| Crystal | Case | Method | Remark | Activation enthalpy at 298 K (from separated reactants, triplet path) [kJ/mol] |
|---|---|---|---|---|
| the gas-phase abstraction Ru(chd)(CO)3 + O → Ru(cyclo[CH2CHCHCHCHCH])(CO)3 + OH | chd: 1,3-cyclohexadiene | PW6B95-D3(BJ)//ωB97X-D3(BJ) | the same calculation in ωB97M-V missed its lab check on activation energies; the saddle lies below the separated products; a far lower saddle may exist | -89.9 |